Relaxed structures from a DFT study of the reaction SiH4(g) → SiH3* + H* (dissociative adsorption) at the two atoms of one dimer (bare Ge and bare Ge) on clean Si0.75Ge0.25(001)-2×1, strained to the lattice of Si (−1.0%)

They can include metastable forms and reference structures, such as a clean host or a free molecule. Learned potentials proposed many of the starting structures, and made any amorphous part.

A slab (Ge29H36Si84), relaxed in r2SCAN+rVV10 with the first 64 atoms held:
149
Lattice="15.3748 0 0 0 15.3748 0 0 0 25" pbc="T T F"
H 1.922 0.796 6.033
H 5.766 0.796 6.033
H 9.609 0.796 6.033
H 13.453 0.758 6
H 1.922 3.047 6.033
H 5.766 3.047 6.033
H 9.609 3.047 6.033
H 13.453 3.085 6
H 1.922 4.64 6.033
H 5.766 4.64 6.033
H 9.609 4.602 6
H 13.453 4.602 6
H 1.922 6.891 6.033
H 5.766 6.891 6.033
H 9.609 6.929 6
H 13.453 6.929 6
H 1.922 8.446 6
H 5.766 8.483 6.033
H 9.609 8.483 6.033
H 13.453 8.483 6.033
H 5.766 10.735 6.033
H 9.609 10.735 6.033
H 13.453 10.735 6.033
H 1.922 10.773 6
H 1.922 12.327 6.033
H 5.766 12.327 6.033
H 9.609 12.327 6.033
H 13.453 12.327 6.033
H 1.922 14.579 6.033
H 5.766 14.579 6.033
H 9.609 14.579 6.033
H 13.453 14.579 6.033
Si 1.922 1.922 7.009
Si 5.766 1.922 7.009
Si 9.609 1.922 7.009
Ge 13.453 1.922 7.009
Si 1.922 5.766 7.009
Si 5.766 5.766 7.009
Ge 9.609 5.766 7.009
Ge 13.453 5.766 7.009
Ge 1.922 9.609 7.009
Si 5.766 9.609 7.009
Si 9.609 9.609 7.009
Si 13.453 9.609 7.009
Si 1.922 13.453 7.009
Si 5.766 13.453 7.009
Si 9.609 13.453 7.009
Si 13.453 13.453 7.009
Si 0 1.922 8.391
Ge 3.844 1.922 8.391
Si 7.687 1.922 8.391
Si 11.531 1.922 8.391
Ge 0 5.766 8.391
Si 3.844 5.766 8.391
Si 7.687 5.766 8.391
Si 11.531 5.766 8.391
Si 0 9.609 8.391
Si 3.844 9.609 8.391
Si 7.687 9.609 8.391
Si 11.531 9.609 8.391
Ge 0 13.453 8.391
Ge 3.844 13.453 8.391
Si 7.687 13.453 8.391
Si 11.531 13.453 8.391
Si 7.629 3.846 9.748
Si 11.581 3.846 9.736
Si 3.878 7.69 9.741
Si 7.678 11.529 9.75
Si 11.548 11.528 9.738
Si 7.651 0.001 9.753
Si 15.341 0.026 9.782
Si 15.338 3.816 9.768
Si 3.858 3.865 9.778
Si 0.005 7.715 9.772
Ge 7.645 7.685 9.785
Ge 11.555 7.688 9.789
Si 3.86 11.51 9.77
Si 15.365 11.507 9.756
Ge 3.887 15.371 9.833
Ge 11.565 15.373 9.802
Si 1.953 7.696 11.045
Si 9.619 11.519 11.045
Si 1.895 0.01 11.083
Si 1.9 3.836 11.054
Ge 9.611 3.848 11.058
Si 9.597 7.69 11.109
Si 1.917 11.533 11.053
Si 9.564 15.369 11.075
Si 5.752 3.845 11.203
Si 13.449 3.81 11.194
Si 5.727 7.687 11.209
Ge 13.459 11.534 11.212
Ge 5.774 11.553 11.24
Si 5.812 15.351 11.246
Si 13.484 0.009 11.264
Ge 13.502 7.714 11.279
Si 1.906 1.925 12.403
Si 9.605 1.9 12.421
Si 1.912 5.767 12.373
Si 9.626 5.783 12.436
Si 1.93 9.614 12.39
Si 9.628 9.616 12.41
Si 9.597 13.438 12.377
Si 1.925 13.458 12.391
Si 13.407 1.93 12.64
Si 13.504 13.466 12.645
Ge 5.726 1.922 12.655
Ge 13.471 5.709 12.689
Ge 5.735 5.766 12.653
Ge 5.781 9.574 12.696
Si 13.469 9.646 12.71
Si 5.789 13.481 12.691
Si 3.694 1.821 13.947
Si 11.426 2.048 13.941
Si 11.421 5.622 13.944
Si 3.696 5.872 13.932
Si 3.72 9.457 13.947
Si 0.121 9.739 13.937
Si 11.437 9.748 13.917
Si 0.114 13.332 13.929
Ge 11.471 13.356 13.931
Si 7.814 13.545 13.943
Si 3.749 13.6 13.909
Ge 7.777 1.777 14.001
Ge 0.043 2.033 13.969
Si 0.145 5.648 13.951
Ge 7.786 5.939 14.005
Si 7.832 9.492 13.97
Si 10.552 0.024 14.682
Si 2.834 3.85 14.676
Si 0.991 7.698 14.661
Ge 2.887 11.537 14.733
Si 8.696 11.521 14.65
Si 0.97 15.353 14.7
Ge 8.704 3.853 14.819
Ge 10.67 7.697 14.875
Si 3.199 7.669 15.408
Si 0.586 11.537 15.43
Si 10.909 11.513 15.419
Ge 3.257 0.002 15.538
Si 11.02 3.84 15.456
Si 0.634 3.875 15.46
Si 8.348 15.303 15.455
Ge 8.251 7.763 15.667
H 13.566 6.46 16.631
H 13.593 8.915 16.558
H 11.489 7.712 16.676
Si 12.952 7.71 17.129
H 12.898 7.759 18.606
